Calculated properties

When NiB144O23 (P3m1, No. 156) is calculated with DFT (r2SCAN), the V/N is 7.3 Å³/atom. When the (111) face of NiCuZn2 (P4/mmm, No. 123) is calculated with the study of adsorption in HSE06 (starting from r2SCAN's structures), the H adsorption energy (HSE06) is -0.42 eV, the energy of adsorption of CH3 from the Heyd–Scuseria–Ernzerhof (HSE06) functional is 0.94 eV and the HSE06 adsorption energy difference E_ads(H) − E_ads(CH3) is -1.36 eV. When Co3Ir (P63/mmc, No. 194) is calculated with DFT (r2SCAN), the rigidity modulus is 85 GPa and the modulus of elasticity is 228 GPa. When the (0001) surface of NiReSbO7 (P-3) is calculated with r2SCAN+U+rVV10, the ionization potential (semilocal DFT) is 9.27 eV and the depth of the conduction band minimum below the vacuum level in semilocal DFT is 5.80 eV. We ran hybrid DFT (HSE06) on AlCrV2O6 (R3, No. 146) and found that its calculated band-gap energy is 2.55 eV. We ran r2SCAN+rVV10 on the (31-40) face of CsMo3Se3 (P63/m, No. 176) and found that its vacuum work function is 3.11 eV. We ran DFT (r2SCAN) on Ti2InSn (I4/mmm) and found that its V/N is 19.3 Å³/atom. We ran DFT (r2SCAN) on the (001) face of NbPt (P4/nmm, No. 129) and found that its vacuum work function is 4.42 eV.